Simulation summary

Pb3Zn2S2Te3 [Imm2], fixed Cd3Zn2S2Te3 cell by HSE06 => calculated smallest direct gap 0.531 eV
GeZr3O8 [P-4m2] by HSE06 => calculated smallest direct gap 2.495 eV